{"compound": "Co2As", "space_group": "P-62m", "experiment": "Co2As (phase not stated): formation enthalpy -13.5 kcal/mol, or -0.195 eV/atom (298 K)", "method": "GGA-PBE", "ΔEf [eV per atom]": -0.10}